Calculated properties

slab model of the orthorhombic Pbcn Hf₀.₅Zr₀.₅O₂ (100) surface (free-standing, 6 cation layers), indices based on a 4.9 × 5.7 × 5.2 Å unit cell, alternating Hf/Zr layers, 1 substitution(s) of 2 F for one O per 30 Å² on each side
functional: r2SCAN+rVV10
remark: not checked against measurements; the bare film is only metastable
reaction energy relative to the bare film per O replaced by 2 F, consuming HF and releasing H₂O (negative if favorable): -3.041 eV
change in ionization potential relative to the bare film (from the bulk VBM, averaged over both surfaces): 0.76 eV

a free-standing (111) film of 5 cation layers cut from non-polar orthorhombic (Pbcn) HfO2, indexed on a 4.9 × 5.7 × 5.2 Å cell, with 2 × (O replaced by NH) on each face per 48 Å² cell
functional: one-shot HSE06 on r2SCAN+rVV10 orbitals and geometries
remark: not checked against measurements; the bare film is only metastable; it may have no barrier to the lower form; only metastable
reaction energy relative to the bare film per O replaced by NH, with NH₃ consumed and H₂O released (negative if favorable): 1.091 eV